1. decomposition of adsorbed Ru(CO)<sub>4</sub> to adsorbed Ru(CO)<sub>3</sub> and adsorbed CO on Ru(0001) with 3.9 preadsorbed H atoms per nm², 1.02 nm² cell: RPBE//rev-vdW-DF2 (remark: the search may have missed a lower arrangement of the layer; an earlier saddle may be higher; the clean surface's value is doubtful; the top lies below the separated reactants or products) TS energy shift, covered minus clean surface, gas-referenced 0.17 eV
2. the reaction Ir(MeCp)(chd)* → Ir(cyclo[C(CH2)CHCHCHCH])(chd)* + H* on Ir(111) precovered with 7.4 O per nm², 1.61 nm² cell, chd: 1,3-cyclohexadiene: RPBE//rev-vdW-DF2 (remark: the barrier may be too high, as the path starts above the reactants' lowest state) TS energy shift, covered minus clean surface, gas-referenced 0.64 eV
3. reaction Co(iPr-amd)2* → Co(CH3CH(CH3)NC(CH2)NCH(CH3)CH3)(iPr-amd)* + H* on Si-terminated CoSi2(111) precovered with 5.4 Cl per nm², 1.49 nm² cell, iPr-amd: N,N'-diisopropylacetamidinate: rev-vdW-DF2 (remark: this method missed its lab check on clean surfaces' barriers; the clean surface was searched harder than the layer; it binds differently on the clean surface) TS energy shift, covered minus clean surface, gas-referenced 1.10 eV
4. the reaction Rh(acac)(CO)2* + O* → Rh(CH3C(O)CHC(CH2)O)(CO)2* + OH* on Rh(111) precovered with 5.1 O per nm², 1.57 nm² cell, acac: acetylacetonate: r2SCAN+rVV10//rev-vdW-DF2 (remark: the same calculation in rev-vdW-DF2 missed its lab check on clean surfaces' barriers; the slab's lower magnetic state isn't used; the clean surface's cell may differ in width) TS energy shift, covered minus clean surface, gas-referenced 1.28 eV
5. the reaction Mo(C6H6)* → Mo* + C6H6* on Mo(110) precovered with 10.7 O per nm², 1.12 nm² cell: RPBE//rev-vdW-DF2 (remark: the layer has a lower arrangement that the search missed; the clean surface was searched harder than the layer; only an estimate, as no saddle converged; it binds differently on the clean surface) TS energy shift, covered minus clean surface, gas-referenced 2.06 eV
6. reaction H2* → 2 H* on Al/Sc-terminated Al3Sc(111) precovered with 13.8 N per nm², 1.16 nm² cell: r2SCAN+rVV10//rev-vdW-DF2 (remark: the same calculation in rev-vdW-DF2 missed its lab check on clean surfaces' barriers; the surface itself rearranges; counts from the reactant's rearranged layer; the layer is metastable; it binds differently on the clean surface) TS energy shift, covered minus clean surface, gas-referenced 0.40 eV
7. reaction CO* → C* + O* on Ni/Si-terminated NiSi(111) precovered with 13.0 Si per nm², 1.16 nm² cell: r2SCAN+rVV10//rev-vdW-DF2 (remark: the same calculation in rev-vdW-DF2 missed its lab check on clean surfaces' barriers; the surface itself rearranges; the clean surface was searched harder than the layer) TS energy shift, covered minus clean surface, gas-referenced 0.57 eV
8. reaction Si3H8* → SiH3SiH2* + SiH3* on Si-terminated C54-TiSi2(111) precovered with 10.3 Cl per nm², 1.36 nm² cell: rev-vdW-DF2 (remark: this method missed its lab check on clean surfaces' barriers; the layer has a lower arrangement that the search missed; the saddle has no imaginary mode on a rigid slab; the surface itself rearranges; counts from the reactant's rearranged layer; the top may be too high, as its layer is in a higher form than the reactant's; may include a further rebuilding of the surface; it binds differently on the clean surface) TS energy shift, covered minus clean surface, gas-referenced 2.38 eV
9. hydrogen transfer to the surface (Si<sub>3</sub>H<sub>8</sub>* → SiH<sub>3</sub>SiHSiH<sub>3</sub>* + H*) on tetragonal MoSi<sub>2</sub>(112) with Si termination and an initial Si adatom density of 16.9 nm⁻², 1.24 nm² cell: rev-vdW-DF2 (remark: this method missed its lab check on clean surfaces' barriers; the layer has a lower arrangement that the search missed; the surface itself rearranges; counts from the reactant's rearranged layer; it binds differently on the clean surface) TS energy shift, covered minus clean surface, gas-referenced -0.11 eV
10. reaction SiCl* + H* → HCl* + Si* on Co/Si-terminated CoSi(100) precovered with 16.2 Si per nm², 1.17 nm² cell: RPBE//rev-vdW-DF2 (remark: the barrier may be far too high, as the path may not begin at the reactant's lowest pose; the surface itself rearranges; the layer rearranges into a lower form than its reference; the layer is metastable; it binds differently on the clean surface) TS energy shift, covered minus clean surface, gas-referenced 0.06 eV
11. Ir(CH<sub>2</sub>CHCH<sub>2</sub>)<sub>3</sub>* → Ir(CH<sub>2</sub>CHCH<sub>2</sub>)<sub>2</sub>(CH<sub>2</sub>CHCH)* + H* on Al/Ir-terminated IrAl(110) with 2.8 preadsorbed CH<sub>2</sub>CHCH<sub>2</sub> per nm², 1.79 nm² cell: RPBE//rev-vdW-DF2 (remark: the clean surface was searched harder than the layer; it binds differently on the clean surface) TS energy shift, covered minus clean surface, gas-referenced 0.92 eV
12. the reaction AlH3(N(CH3)3)* → AlH3* + N(CH3)3* on Al/Ni-terminated NiAl(110) precovered with 3.7 (Cp) per nm², 1.64 nm² cell: r2SCAN+rVV10//rev-vdW-DF2 (remark: the same calculation in rev-vdW-DF2 missed its lab check on clean surfaces' barriers; only an estimate, as no saddle converged; the clean surface's cell may differ in width; the clean surface's value is doubtful) TS energy shift, covered minus clean surface, gas-referenced 1.12 eV